DFT results

formula; symmetry; system; theory; closest F-Ti contact [Å]; closest F-N contact [Å]; closest F-C contact [Å]; off-center displacement of F from the vacancy at the nearest ideal N site [Å]
Ti2CN; I41/amd; F interstitial migration, F on a N site with the N atom pushed out at rest, highest saddle for 3D diffusion, F coordinated by 3 Ti, 2 N and 2 C, host N displaced from lattice sites; r2SCAN; 1.94; 2.01; 2.32; 1.08